| compound | space group | functional | bare plasma frequency ωpl [eV] | r.m.s. Fermi speed [×10⁵ m/s] | ρλ [×10⁻¹⁶ Ω m²] | lowest free-carrier plasma energy [eV] | max. plasma freq. [eV] | best-axis ρλ [×10⁻¹⁶ Ω m²] |
|---|---|---|---|---|---|---|---|---|
| FrIrCl6 | R-3m | r2SCAN+rVV10 | 1.15 | 1.68 | 66.3 | 0.67 | 1.33 | 50.2 |
| orthorhombic TiRhPdAu intermetallic | Pmmm, No. 47 | r2SCAN | 2.55 | 4.64 | 40.5 | 2.32 | 2.81 | 35.5 |
| orthorhombic Sc5Sb2P | Pnma, No. 62 | r2SCAN | 1.23 | 1.38 | 48.1 | 1.15 | 1.29 | 42.7 |
| tetragonal Ru2TaIn intermetallic | P4/mmm, No. 123 | r2SCAN | 2.03 | 2.94 | 43.2 | 1.07 | 2.37 | 32.8 |